DFT results

## Ti4CP2 in No. 189
SevenNet-l3i5 (machine-learned potential) results
elastic constant C44: 106.9 GPa
Poisson's ratio (Hill average): 0.283
longitudinal speed of sound in a polycrystal: 7.479 km/s
transverse speed of sound in a polycrystal: 4.114 km/s
elastic Debye temperature: 570.7 K

## ordered Ga0.5Al0.5N in No. 123
PET-OMat-S (machine-learned potential) results
elastic constant C44: 228.7 GPa